Calculated properties

At the HSE06 hybrid DFT level, Ru3GaGe2 (P63/mmc, hexagonal) shows a calculated VBM–CBM gap of 0.00 eV.
At the DSH level, WMoAs2Br2 (P3m1) (+2% biaxial strain in the (0001) plane, other dimensions held) shows a calculated VBM–CBM gap of 0.93 eV.